Task: estimate the transition-state theory on optB88-vdW//r2SCAN+rVV10 result for the reaction O-H* + Hf(NEtMe)4 → O-Hf(NEtMe)3* + HNEtMe (Hf(NEtMe)4 = tetrakis(ethylmethylamido)hafnium) on OH-covered m-HfO$_2$($\bar{1}$11) (terminal hydroxyls: 2.3 nm⁻², bridging hydroxyls: 2.3 nm⁻²) (1.31 nm² cell, gas at 10 Pa) (remark: r2SCAN+rVV10 missed its lab check on sticking probabilities).
Answer: log10 of the net rate per site in s⁻¹, ignoring competing reactions (150 °C) 4.1, log10 of the net rate per site in s⁻¹, ignoring competing reactions (250 °C) 4.1, log10 of the net rate per site in s⁻¹, ignoring competing reactions (350 °C) 4.0 and log10 of the net rate per site in s⁻¹, ignoring competing reactions (450 °C) 3.8

Task: estimate the transition-state theory on rev-vdW-DF2//r2SCAN+rVV10 result for the reaction O-H* + Ru(EtCp)2 → O-Ru(EtCp)* + EtCpH (Ru(EtCp)2 = bis(ethylcyclopentadienyl)ruthenium) at a full inhibitor layer of 3-hexyne (bound by hexyne + H* → C6H11*; 3.1 per nm²), less one molecule per cell, on TiN(111) covered by a complete O layer continuing the N sublattice, with H on one third of the O atoms (1.62 nm² cell, gas at 10 Pa) (remark: not checked against measurements; a higher saddle may lie on the way; no saddle was found; the products lie above the transition state; with estimated vibrations).
Answer: log10 of the reaction probability per collision (250 °C) -21.9

Task: estimate the transition-state theory on rev-vdW-DF2//r2SCAN+rVV10 result for the reaction O-[C10H23Si]* + MoCl5 → O-MoCl4* + [C10H23Si]Cl at a full inhibitor layer of (dimethylamino)dimethyl(octyl)silane (bound by SiMe2(nOct)(NMe2) + H* → SiC10H23* + C2H7N; 2.8 per nm²) on amorphous SiO$_2$ with 4.1×10¹⁴ OH/cm² (1.45 nm² cell, gas at 10 Pa) (remark: not checked against measurements; one patch of a glass that a learned potential made; the slab has a lower form; with estimated vibrations).
Answer: Arrhenius activation energy of the reaction from the adsorbed state (400 °C) 2.54 eV, log10 of the rate constant of the reaction from the adsorbed state in s⁻¹ (400 °C) -6.8, log10 of the reverse rate constant in s⁻¹ (400 °C) 5.6 and log10 of the reaction probability per collision (400 °C) -18.5

Task: estimate the optB88-vdW//r2SCAN+rVV10 result for the reaction MoCl5 → MoCl4* + Cl* at a full inhibitor layer of butanethiol (bound by BuSH → C4H9S* + ½ H2; 5.9 per nm²), less one molecule per cell, on bare Cu(100) (1.01 nm² cell) (remark: not checked against measurements; an inhibitor lifts off the surface, over an unknown barrier; includes a rearrangement of the surface; the inhibitors move aside, over an unknown barrier; the reference layer relaxed to a lower form; the top may be a constrained point on the way into the layer).
Answer: transition-state energy (relative to the separated reactants) 0.00 eV and shift of the transition-state energy by the inhibitor (inhibited less uninhibited surface, each at its best site) 3.01 eV